r²SCAN run on a-In-Zn-O (cation ratio In:Zn = 1:5), Zn atom (bonded to 4 O; 3.79 Å from the defect) at an O vacancy holding one H (charge -1; as H on metal; the missing O was bonded to 4 Zn; nearest metals Zn at 1.7 Å, Zn at 1.8 Å, Zn at 1.9 Å, Zn at 2.1 Å and Zn at 3.2 Å) (remark: not checked against measurements; a learned potential made the glass; it may ionize in a larger cell; metals trap two of the electrons, and in HSE06 such forms are almost never as stable as charge +1; without the cell's charged background, about 0.2 eV higher per unit of positive charge; with the core hole its sign may differ) finished: initial-state Zn 1s binding-energy shift (relative to its element's mean in the defect-free film) = 0.17 eV, initial-state Zn 1s binding-energy shift (relative to the same atom without the defect) = 0.01 eV